{"compound": "Sr4N2F5", "space_group": "#71", "method": "DFT-r2SCAN", "charge-current spin polarization Pj [%]": -100}
{"compound": "MoKBr6", "space_group": "#15", "method": "r2SCAN+U+rVV10", "charge-current spin polarization Pj [%]": 100}
{"compound": "TiFeBa2O6", "space_group": "#156", "method": "r2SCAN+U", "charge-current spin polarization Pj [%]": 100}
{"compound": "Ba2CaF8", "space_group": "C2/m", "method": "DFT-r2SCAN", "charge-current spin polarization Pj [%]": -100}